Computed values

InGaAlSb₃ [No. 3], Ge_Ga defect, substituted fraction x = 1/4; r2SCAN; a: 6.322 Å; b-axis lattice constant: 6.320 Å; length of lattice vector c: 9.945 Å; average bond length at the dopant site (4 nearest neighbors): 2.739 Å; relative change in mean atomic volume: 1.201 %
La₂WMoC₃ [No. 8], B_C defect (next to 1 Mo and 1 W), 16.7% B substitution; r2SCAN; a: 12.69 Å; b-axis lattice constant: 3.457 Å; length of lattice vector c: 6.032 Å; average bond length at the dopant site (2 nearest neighbors): 2.153 Å; relative change in mean atomic volume: 2.021 %
Mo2SeTe3 [P1], Cl substituting for Se (site 1 of 2), 1 in 4; r²SCAN+rVV10; a: 3.494 Å; b-axis lattice constant: 6.027 Å; length of lattice vector c: 14.41 Å; average bond length at the dopant site (3 nearest neighbors): 2.535 Å; relative change in mean atomic volume: 0.431 %
SrCuGaN [No. 129]; r2SCAN; a: 3.786 Å; length of lattice vector c: 9.574 Å; mass per unit volume: 5.685 g/cm³; average distance from each atom to its closest neighbor: 2.185 Å; shortest interatomic distance d_min: 1.828 Å
CaAg₃Ga₂ [No. 191]; r2SCAN; a: 5.646 Å; length of lattice vector c: 4.311 Å
Zr₆CI₁₂ [No. 148], Cl_I defect (3-fold site), substituted fraction x = 1/24; r2SCAN; a: 14.79 Å; length of lattice vector c: 10.30 Å; average bond length at the dopant site (2 nearest neighbors): 2.574 Å; relative change in mean atomic volume: -0.636 %
L12 TaIr₃, Ag_Ir defect, substituted fraction x = 1/24; r2SCAN; a: 3.905 Å; average bond length at the dopant site (12 nearest neighbors): 2.793 Å; relative change in mean atomic volume: 0.496 %
Hf3Sn2S2Se8 [P-3m1], Sb substituting for Sn, 1 in 6; r²SCAN+D3(BJ); a: 3.751 Å; length of lattice vector c: 30.81 Å; average bond length at the dopant site (6 nearest neighbors): 2.697 Å; relative change in mean atomic volume: 0.323 %
NaCl-type UAs, La_U defect, substituted fraction x = 1/16; PBEsol; a: 5.713 Å; average bond length at the dopant site (6 nearest neighbors): 2.923 Å; relative change in mean atomic volume: 1.369 %
β-SrGeP₂O₈; HSE06; a: 7.916 Å; b-axis lattice constant: 5.083 Å; length of lattice vector c: 7.381 Å
Sc₄IrBi₂ [No. 15], Pt_Ir defect, substituted fraction x = 1/4; r2SCAN; a: 12.42 Å; b-axis lattice constant: 11.11 Å; length of lattice vector c: 5.564 Å; average bond length at the dopant site (10 nearest neighbors): 2.771 Å; relative change in mean atomic volume: 0.135 %
Co5Pd3 [I4/mmm], Ni substituting for Co (next to 8 Co and 4 Pd), 5% Ni; PBEsol; a: 5.172 Å; length of lattice vector c: 7.285 Å; average bond length at the dopant site (12 nearest neighbors): 2.592 Å; relative change in mean atomic volume: 0.013 %
A15 Nb₃Si, Cu_Nb defect, substituted fraction x = 1/24; r2SCAN; a: 5.084 Å; average bond length at the dopant site (14 nearest neighbors): 2.964 Å; relative change in mean atomic volume: -0.831 %
Y2Sc3In3N8 [C2/m], Pb substituting for Y, 1 in 4; r2SCAN; a: 10.40 Å; b-axis lattice constant: 4.690 Å; length of lattice vector c: 9.407 Å; average bond length at the dopant site (6 nearest neighbors): 2.421 Å; relative change in mean atomic volume: 0.773 %
Ni₇Cu₂ [No. 162]; r2SCAN; a: 4.282 Å; length of lattice vector c: 6.069 Å
CoCu₇ [No. 123]; PBEsol; a: 3.562 Å; length of lattice vector c: 7.071 Å
Ba₂LaO₃ [No. 71]; r2SCAN; a: 3.768 Å; b-axis lattice constant: 5.368 Å; length of lattice vector c: 11.59 Å; mass per unit volume: 6.541 g/cm³; average distance from each atom to its closest neighbor: 2.590 Å; shortest interatomic distance d_min: 2.483 Å
Hf2Fe3Sn [P63/mmc]; PBEsol; a: 5.055 Å; length of lattice vector c: 8.229 Å; mass per unit volume: 11.73 g/cm³; average distance from each atom to its closest neighbor: 2.577 Å; shortest interatomic distance d_min: 2.334 Å
tetradymite Bi₂Te₂S; HSE06+D3; a: 4.235 Å; length of lattice vector c: 30.36 Å; vs expt.: a = 4.238, c = 29.589 Å (tetradymite)
Ba₂Pt₆BGe [No. 166], O_B defect, substituted fraction x = 1/4; PBEsol; a: 6.028 Å; length of lattice vector c: 18.04 Å; average bond length at the dopant site (6 nearest neighbors): 2.503 Å; relative change in mean atomic volume: -0.092 %
V₂Pd₉Al [No. 123], Ta_V defect, substituted fraction x = 1/8; r2SCAN; a: 3.866 Å; length of lattice vector c: 11.70 Å; average bond length at the dopant site (12 nearest neighbors): 2.740 Å; relative change in mean atomic volume: 0.524 %
MoIr3O8 [R-3], Cl substituting for O (next to 3 Ir), 1 in 16; r2SCAN; a: 7.125 Å; length of lattice vector c: 8.416 Å; average bond length at the dopant site (3 nearest neighbors): 2.201 Å; relative change in mean atomic volume: 3.703 %
NdAl3B4O12 [R32]; PBEsol; a: 9.344 Å; length of lattice vector c: 7.278 Å; vs expt.: a = 9.341, c = 7.307 Å (huntite type, single crystal)
Ga2B4As3Sb3 [P3m1]; r2SCAN; a: 3.757 Å; length of lattice vector c: 18.56 Å
Ti₅Ru₄Pd [No. 123]; r2SCAN; a: 3.082 Å; length of lattice vector c: 15.41 Å; mass per unit volume: 8.505 g/cm³; average distance from each atom to its closest neighbor: 2.653 Å; shortest interatomic distance d_min: 2.630 Å
BaMoSbO₆ [No. 149]; r2SCAN; a: 5.373 Å; length of lattice vector c: 5.632 Å
InAl₅As₆ [No. 115], Ge_Al defect (site 2 of 3), 20% Ge substitution; r2SCAN; a: 4.098 Å; length of lattice vector c: 17.16 Å; average bond length at the dopant site (4 nearest neighbors): 2.496 Å; relative change in mean atomic volume: 1.263 %
LaYPS [No. 160]; r2SCAN; a: 4.088 Å; length of lattice vector c: 20.17 Å
Pt₂Si [No. 157], Cr_Si defect (site 1 of 2), substituted fraction x = 1/9; PBEsol; a: 6.591 Å; length of lattice vector c: 3.460 Å; average bond length at the dopant site (9 nearest neighbors): 2.566 Å; relative change in mean atomic volume: 0.647 %
LaFBrI [No. 160]; r²SCAN+D3(BJ); a: 4.250 Å; length of lattice vector c: 22.42 Å
Ba2AuSb [Fm-3m]; HSE06; a: 8.276 Å; mass per unit volume: 6.953 g/cm³; average distance from each atom to its closest neighbor: 3.584 Å; shortest interatomic distance d_min: 3.584 Å
Ga7Te10 [R32], Au substituting for Te (site 2 of 5), 1 in 20; r2SCAN; a: 14.58 Å; length of lattice vector c: 18.04 Å; average bond length at the dopant site (2 nearest neighbors): 2.449 Å; relative change in mean atomic volume: 0.409 %